SnPt3S2Se6 (Pm) by rVV10 -> electronic density of states near the Fermi level (within about 0.4 eV) 0.165 states/eV per atom